First-principles data

| Formula | Symmetry | Case | Method | Remark | Result |
|---|---|---|---|---|---|
| Ta2C | P-31m | (10-10) surface, 7.8 Å film | hybrid DFT (HSE06) | - | workfunction 3.4 eV |
| FeCo3Ga2 | P4/mmm | Cu substituting for Fe, 1 in 4 | DFT (PBEsol) | - | density of states N(E) averaged over approximately EF ± 0.4 eV 0.611 states/eV per atom; spin polarization near the Fermi level -16.54 %; total magnetization of the cell 14.66 μ_B; maximum site-projected spin moment 2.798 μ_B |
| Ca2FeN2 | #12 | (001)-oriented surface, 16.9 Å thick | DFT (r2SCAN) | not the ground state | E_surf 1.2 J/m² |
| Ta2W3Mo2 | #166 | (0001)-oriented surface, 12.9 Å thick | DFT (r2SCAN) | - | mean distance to the closest neighbouring atom 2.643 Å; distance between the top and bottom atomic planes of the slab 11.42 Å; shortest interatomic distance 2.488 Å |
| Nb5S2 | I4/mmm | (110) surface, 11.8 Å film | hybrid DFT (HSE06) | - | density of states N(E) averaged over approximately EF ± 0.2 eV 0.481 states/eV per atom |
| Sc2Au2Zn3 | #12 | neutral antisite scandium on the zinc sublattice (6-fold site), vs. pure elements, 28 atoms/cell | PET-OMat-S (machine-learned potential) | - | defect formation energy 0.0 eV |
| Sn2Ge2S3Se5 | #6 | - | rVV10 | - | Hill shear modulus 16.32 GPa; aggregate Young's modulus Y (VRH) 42.42 GPa; Poisson's ratio (Hill) 0.300 |
| In4Ga2P5As | #8 | neutral indium vacancy (site 1 of 4), vs. pure elements, 36 atoms/cell | DFT (PBEsol) | doubtful | defect formation energy 3.4 eV |
| Y3O4Cl | #63 | nitrogen-for-oxygen substitution (site 1 of 3), 1 of 16 replaced | DFT (r2SCAN) | - | total magnetization of the cell 1 μ_B; maximum site-projected spin moment 0.732 μ_B |
| Nb8Pd | - | (001)-oriented film, ~14 Å thick ({110} of the parent cubic lattice), outermost Nb replaced by Zr | PBEsol+DMFT | - | theoretical E_gap 0.0 eV |
| La5FeAg2 | #55 | (010)-oriented surface, 12.2 Å thick | DFT (r2SCAN) | - | density of states N(E) averaged over approximately EF ± 0.2 eV 0.886 states/eV per atom |
| LiHSe | #9 | neutral lithium vacancy, vs. pure elements, 72 atoms/cell | DFT (r2SCAN) | doubtful: it includes the strain energy of another functional's geometry | defect formation energy 3.8 eV |
| Zn2Si2As3Sb | #5 | tin-for-antimony substitution, 1 of 4 replaced | hybrid DFT (HSE06) | doubtful: the moment doesn't fit the electron count, so bands are partly filled on this k-mesh | theoretical maximum bandgap in the neighbourhood of the Fermi energy 0.776 eV; theoretical HOMO-LUMO energy gap ΔEHL 0.000 eV; total magnetization of the cell 0.502 μ_B; maximum site-projected spin moment 0.150 μ_B |
| NpIr2Si2 | #129 | (100)-oriented surface, 4.1 Å thick | DFT (PBEsol) | not the ground state | mean distance to the closest neighbouring atom 2.446 Å; distance between the top and bottom atomic planes of the slab 2.637 Å; shortest interatomic distance 2.359 Å |
| CdZn3Sn2O8 | #166 | neutral zinc vacancy, supercell of 28 atoms | DFT (r2SCAN) | - | mean outward relaxation of the nearest neighbours around the defect 0.129 Å; max. displacement of host atoms 0.160 Å |
| Hf2Ti4In2C | #139 | - | DFT (LDA) | - | density of states N(E) averaged over approximately EF ± 0.2 eV 1.113 states/eV per atom |
| Cu4GaGe | #74 | platinum-for-copper substitution (next to 7 Cu, 4 Ga and 1 Ge), Pt doping level: 6.25% | r2SCAN+D3(BJ) | doubtful: the cells may differ in a second way, such as a distortion that only some of them made, so their differences needn't come from the stated change | density of states N(E) averaged over approximately EF ± 0.4 eV 0.226 states/eV per atom |
| WMo4Ge10 | Fmmm | As substituting for Ge (next to 5 Ge, 2 Mo and 3 W), 1 in 30 | r2SCAN+SOC | doubtful: it includes the strain energy of another functional's geometry | ΔE_sub 0.2 eV |
| HfZrNb2N4 | #187 | neutral hafnium vacancy, vs. pure elements, 32 atoms/cell | hybrid DFT (HSE06) | doubtful: it includes the strain energy of another functional's geometry | defect formation energy 1.8 eV |
| Cs3H2F | #71 | - | DFT (r2SCAN) | doubtful | electron effective mass 0.78 m_e |
| KTcCl3 | Cc | Se substituting for Cl (site 1 of 6), 1 in 24 | hybrid DFT (HSE06) | doubtful | theoretical maximum bandgap in the neighbourhood of the Fermi energy 1.641 eV |
| Ba2PdPH | #11 | (010)-oriented surface, 8.8 Å thick | DFT (r2SCAN) | - | E_vac − E_VBM 2.6 eV |
| SrNiSi2 | #166 | (10-10)-oriented surface, 5.6 Å thick | DFT (PBEsol) | - | theoretical E_gap 0.0 eV |
| Rb2LiVS4 | #70 | (010)-oriented surface, 16.3 Å thick | DFT (r2SCAN) | - | CBM depth below vacuum 4.0 eV |